HoAs(100) on Cu2CdSiSe4(010) by r2SCAN+rVV10 → shortest interatomic distance across the interface 2.28 Å, interfacial dipole energy -0.29 eV
ScPt3(111) on Ba5Ta4O15(0001) by r2SCAN+rVV10 → shortest interatomic distance across the interface 2.15 Å, interfacial dipole energy 3.07 eV
FeAl6(001) on LaOS(111) by r2SCAN+rVV10 → shortest interatomic distance across the interface 1.78 Å, interfacial dipole energy 2.50 eV
YSe(100) on RbSmSe2(10-11) by r2SCAN+rVV10 → shortest interatomic distance across the interface 2.89 Å, interfacial dipole energy 0.43 eV
NiB(111) on CuInO2(01-12) by r2SCAN+rVV10 → shortest interatomic distance across the interface 1.36 Å, interfacial dipole energy 0.66 eV
Si(111) on PtS2(0001) by r2SCAN+rVV10 → shortest interatomic distance across the interface 2.23 Å
I4/mcm CuAl2(110) on F-43m NbFeSb(110) by r2SCAN+rVV10 → shortest interatomic distance across the interface 2.34 Å, interfacial dipole energy 0.51 eV
ZrRh3(110) on cubic LaAlO3(110) by r2SCAN+rVV10 → shortest interatomic distance across the interface 2.06 Å, interfacial dipole energy 0.19 eV